Calculated properties

Within binary-encounter-Bethe (BEB) theory on G0W0 levels//ωB97X-D3(BJ), gaseous SiMe3(iPr) (name: isopropyltrimethylsilane) (remark: not checked against measurements) is found to have a total electron-impact ionization cross section at 70 eV of 22.3 Å², a total electron-impact ionization cross section at 100 eV of 21.4 Å², a total electron-impact ionization cross section at 200 eV of 16.6 Å², a total electron-impact ionization cross section at 500 eV of 9.53 Å² and a total electron-impact ionization cross section at 1000 eV of 5.72 Å².
Within PBEsol, Ga at the Σ3 (112)[1-10] symmetric tilt grain boundary in bcc Mo (one solute atom per 0.73 nm²) (remark: the same calculation in r2SCAN missed its lab check) is found to have a segregation energy from a substitutional site in bulk Mo (negative if bound) (most stable site) of -0.14 eV.